Y$_3$PSb$_2$ (space group P$\bar{3}$m1, no. 164) by HSE06 hybrid DFT => volume per atom 27.1 A^3/atom
Nb-Cu compound NbCu$_3$ (space group Fm$\bar{3}$m, no. 225) by TM => volume per atom 13.0 A^3/atom